Simulation summary

At the r2SCAN+D3(BJ) level, TaW3S7Te (P3m1) shows a N(E) within ~0.4 eV of E_F of 0.201 states/eV per atom, a G_H of 38.76 GPa, a Young's modulus E in the Hill approximation of 95.29 GPa, a single-crystal elastic constant C11 of 227.7 GPa, a single-crystal elastic constant C12 of 55.85 GPa and a single-crystal elastic constant C13 of 9.82 GPa.